Computed values

formula	symmetry	system	lab value	functional	remark	result
PdS	P6_3/mmc	-	-	PBEsol	doubtful: the cell is unstable against strain in DFT	compression modulus 149 GPa
MgSnO3	Cmcm	-	-	TPSS	-	me* 0.24 m0
LiAlO2	P6_3/mmc	at 8 GPa	LiAlO2 (phase not stated) at ambient pressure: density = 2.554 g/cm³	HSE06	-	a-axis lattice constant 2.812 Å; c-axis lattice parameter 10.76 Å; theoretical density 2.972 g/cm3; ⟨dNN⟩ 1.759 Å; minimum first-shell distance around O 1.713 Å; maximum first-shell O–neighbour separation r_max 1.895 Å
ZnScPdNi	F-43m	-	-	PET-OMat-S (machine-learned potential)	-	second-order elastic constant C11 118.4 GPa; second-order elastic constant C12 124.8 GPa; second-order elastic constant C44 53.08 GPa
Y3MnFeSb3O14	R-3m	-	-	HSE06	-	largest local magnetic moment (spin contribution) 4.575 μB
Pt2Ag3	I4/mmm	-	-	EAM (force field)	-	Voigt–Reuss–Hill shear modulus 47.33 GPa; Young's modulus (Voigt–Reuss–Hill average) 128.4 GPa; second-order elastic constant C11 273.4 GPa; second-order elastic constant C12 103.2 GPa; second-order elastic constant C13 125.1 GPa; second-order elastic constant C33 150.2 GPa
Y2ZnPtO6	C2/m	-	-	HSE06	doubtful	me* 1.66 m0
C4H12As10S8	P-1	at 2 GPa	-	rVV10	-	calculated lowest direct band-gap energy E_dir 1.382 eV